Simulation summary

Q: What does r2SCAN give for tetragonal Al3Zn4AgBa2 in #115?
A: The interband contribution to ε_2 at 3 eV is 11 and the interband contribution to ε_2 at 5 eV is 4.1.

Task: estimate the r2SCAN result for Zr4TiSiSb2 in I4/mcm.
Answer: interband contribution to ε_2 at 0.5 eV 59, interband contribution to ε_2 at 0.75 eV 47, interband contribution to ε_2 at 1 eV 38, interband contribution to ε_2 at 1.25 eV 28, interband contribution to ε_2 at 1.5 eV 22 and interband contribution to ε_2 at 2 eV 14

Task: estimate the r2SCAN result for orthorhombic SnAl2Ir2RhY3 in #38.
Answer: interband contribution to ε_2 at 3 eV 16 and interband contribution to ε_2 at 5 eV 8.6

Task: estimate the r2SCAN result for monoclinic In3Ag2Y2 in #12.
Answer: interband contribution to ε_2 at 3 eV 12 and interband contribution to ε_2 at 5 eV 6.5